Simulation summary

When tetragonal CoAl2 (P4/mmm) is calculated with optB86b-vdW, the DOS within ~0.4 eV of E_F is 0.447 states/eV per atom.